{"compound": "Ru", "space_group": "P63/mmc", "system": "cleavage through a sheet of Ta on Ru sites in the (0001) plane, 5.26 Ta per nm² or 1 per 3 primitive cells of the plane, neutral cell, cut between atomic planes 2.13 Å apart", "method": "DFT (r2SCAN)", "normal traction Tn at rigid opening δ = 0.25 Å [GPa]": 30.2, "normal traction Tn at rigid opening δ = 0.45 Å [GPa]": 37.4, "normal traction Tn at rigid opening δ = 0.56 Å [GPa]": 38.1, "normal traction Tn at rigid opening δ = 0.65 Å [GPa]": 37.7, "normal traction Tn at rigid opening δ = 0.9 Å [GPa]": 33.4, "normal traction Tn at rigid opening δ = 1.4 Å [GPa]": 21.3}
{"compound": "titanium(III) nitride", "space_group": "Fm-3m", "system": "cleavage along a (100) plane decorated with H interstitials, areal density of H 2.79 per nm² (1 every 4 planar primitive cells), neutral cell, cut across a 2.12 Å interlayer gap, mixed Ti/N termination on each face", "method": "DFT (r2SCAN)", "normal traction Tn at rigid opening δ = 2.2 Å [GPa]": 2.82}
{"compound": "osmium", "space_group": "P6_3/mmc", "system": "brittle cleavage parallel to the (0001) crystallographic plane, split where the atomic layer spacing is 2.16 Å", "method": "DFT (r2SCAN)", "normal traction Tn at rigid opening δ = 0.15 Å [GPa]": 32.0, "normal traction Tn at rigid opening δ = 0.3 Å [GPa]": 45.8, "normal traction Tn at rigid opening δ = 0.45 Å [GPa]": 49.0, "normal traction Tn at rigid opening δ = 0.6 Å [GPa]": 47.5, "normal traction Tn at rigid opening δ = 0.8 Å [GPa]": 42.4, "normal traction Tn at rigid opening δ = 1.05 Å [GPa]": 34.1}